Calculated properties

We ran sX-LDA on hexagonal zirconium tungsten aluminum carbide ZrW2AlC2 [P63/mmc] and found that its theoretical bandgap is 0.00 eV.
When monoclinic Sc2GeS4 [C2/m] is calculated with DFT (r2SCAN) (remark: doubtful), the electron effective mass is 0.71 m_e.
We ran DFT (PBEsol) on Al6BAs7 [R3m] (+1.5% biaxial strain in the (0001) plane) and found that its volume is 22.1 Å³/atom.
When CsCl-type barium sulphide (at a pressure of 3 GPa) is calculated with DD-r2SCANH, the theoretical bandgap is 2.71 eV. In the lab, BaS (rock salt, Fm-3m) at ambient pressure shows a band gap of 3.8 eV.